1. 2D heterostructure SnS$_{2}$/GaS: r2SCAN+rVV10 with HSE06 band edges conduction band offset (top layer relative to the bottom layer) -1.41 eV